Calculated properties

[ωB97X-D3(BJ)] gaseous Zr(NMe2)2, name: bis(dimethylamido)zirconium (remark: a ground state's spin is unsure): zero-point vibrational energy (ZPVE) = 4.443 eV
[ωB97X-D3(BJ)] gaseous MoClBr4, name: tetrabromochloromolybdenum: zero-point vibrational energy (ZPVE) = 0.146 eV, lowest harmonic frequency = 9 cm-1, highest normal-mode frequency (harmonic) = 486 cm-1
[ωB97X-D3(BJ)] gaseous GaH2(NEtMe)⁺, doublet, cation of: (ethylmethylamido)dihydridogallium: zero-point vibrational energy (ZPVE) = 3.343 eV
[ωB97X-D3(BJ)] gaseous AlF3(thf)⁺, doublet, in loosely held pieces, cation of: trifluoro(tetrahydrofuran)aluminium: zero-point vibrational energy (ZPVE) = 3.353 eV
[ωB97X-D3(BJ)] gaseous LaCl, name: lanthanum monochloride (remark: a ground state's spin is unsure): zero-point vibrational energy (ZPVE) = 0.022 eV, ω_e = 351 cm-1
[ωB97X-D3(BJ)] gaseous V(O)Me3⁻, doublet, anion of: trimethyloxovanadium: zero-point vibrational energy (ZPVE) = 2.875 eV
[ωB97X-D3(BJ)] gaseous WF5(NEtMe)⁻, doublet, anion of: (ethylmethylamido)pentafluorotungsten: zero-point vibrational energy (ZPVE) = 3.306 eV
[ωB97X-D3(BJ)] gaseous OsI3⁻, quintet, anion of: osmium triiodide: zero-point vibrational energy (ZPVE) = 0.041 eV
[ωB97X-D3(BJ)] gaseous CH2FCl⁻, doublet, in loosely held pieces, anion of: chlorofluoromethane: zero-point vibrational energy (ZPVE) = 0.696 eV, lowest harmonic frequency = 70 cm-1, highest normal-mode frequency (harmonic) = 3254 cm-1
[ωB97X-D3(BJ)] gaseous GeCl2(OH2), name: aquadichlorogermanium: zero-point vibrational energy (ZPVE) = 0.744 eV, lowest harmonic frequency = 133 cm-1, highest normal-mode frequency (harmonic) = 3841 cm-1
[ωB97X-D3(BJ)] gaseous SiF3Cl⁻, doublet, anion of: chlorotrifluorosilane: zero-point vibrational energy (ZPVE) = 0.243 eV, lowest harmonic frequency = 155 cm-1, highest normal-mode frequency (harmonic) = 825 cm-1
[ωB97X-D3(BJ)] gaseous In(vinyl)3⁻, doublet, anion of: trivinylindium: zero-point vibrational energy (ZPVE) = 3.328 eV